orthorhombic Tl$_6$SiGeF$_{14}$ [Cmmm] (biaxial ε$_∥$ = +2.4%, (100) plane) was studied in PBEsol, where its conduction-band effective mass equals 0.49 m_0.
Within vdW-DF, BaPbZr2O6 [Pmm2] (-3% biaxial strain in the (001) plane) (remark: doubtful) is found to have a conduction-band effective mass of 1.37 m_0.